First-principles data

| formula | symmetry | method | result |
|---|---|---|---|
| Sc2GaSb | Cmcm, #63 | DFT (r2SCAN) | interband ε2 (3 eV) 12; interband ε2 (5 eV) 9.4 |
| LaY2In2 | P-1, #2 | DFT (r2SCAN) | formation energy -0.47 eV per atom |
| MoCl3 | P-31c | r2SCAN+U+rVV10 | field gradient Vzz (Cl) -12.3 ×10²¹ V/m²; field gradient's asymmetry (Cl) 0.32; quadrupole coupling size (Cl) 24.3 MHz; highest NQR line (Cl) 12.4 MHz |
| YMgCrS4 | Imma, #74 | r2SCAN + SOC | magnetic anisotropy constant 0.016 MJ/m³; magnetic anisotropy energy 0.015 meV per magnetic atom |